Ga$_{2}$AlP$_{2}$As in P3m1, (11$\bar{2}$0) face, thickness t = 9.8 Å; RPBE; ionization potential 5.15 eV
AgHF$_{2}$ in R$\bar{3}$m, (11$\bar{2}$0) face, thickness t = 3.7 Å; LDA; ionization potential 6.73 eV
SnPt$_{2}$Se$_{6}$ in C2/m, two-dimensional (2D) nanosheet, 2-layer; PBE; ionization potential 5.07 eV
HfO2 in P42/nmc, (100) surface, 5.3 Å film; LDA; ionization potential 4.84 eV
β-GaS in P63/mmc, sheet, 4 layers; r2SCAN; ionization potential 5.96 eV [measured: GaS (P63/mmc): ionisation energy = 6.5 eV]
BaAlSiH in P3m1, (11$\bar{2}$0) face, thickness t = 10.8 Å; r2SCAN; ionization potential 3.82 eV
Pb$_{2}$PF in R$\bar{3}$m, (11$\bar{2}$0) face, thickness t = 8.3 Å; LDA; ionization potential 4.29 eV
w-AlN, (10$\bar{1}$0) face, thickness t = 5.4 Å; PBE; ionization potential 5.65 eV [measured: AlN (P63mc): ionisation energy = 9.5 eV (air-exposed epitaxial film, unchanged after sputter and anneal, synchrotron ARUPS)]
MoWS4, sheet; PBE; ionization potential 5.84 eV
ordered Ga$_{0.5}$Al$_{0.5}$Sb in R3m, (11$\bar{2}$0) face, thickness t = 8.8 Å; r2SCAN; ionization potential 4.93 eV
Mg5S3Se2 in R3m, (11-20) surface, 4.1 Å film; PBE+D3(BJ); ionization potential 6.11 eV
BiSbSeTe$_{2}$ in R3m, two-dimensional (2D) nanosheet, 3-layer; HSE06 (remark: doubtful); ionization potential 5.20 eV
InAl$_{2}$SbAs$_{2}$ in Imm2, (100) face, thickness t = 10.5 Å; HSE06; ionization potential 5.32 eV
CuPt-ordered In$_{0.5}$Ga$_{0.5}$As in R3m, (11$\bar{2}$0) face, thickness t = 8.3 Å; r2SCAN+D4; ionization potential 5.19 eV
Ca$_{4}$AsSbO in I4mm, (100) face, thickness t = 4.6 Å; PBE; ionization potential 2.71 eV
Ge$_{2}$Si$_{5}$C in I$\bar{4}$, (100) face, thickness t = 5.3 Å; SCAN; ionization potential 5.07 eV